Computed values

According to BLYP, the (001) surface of Ca2Ir2GaAl (C2/c) (8.3 Å film) (remark: doubtful: it includes the strain energy of another functional's geometry) has a surface formation energy of 0.92 J/m^2.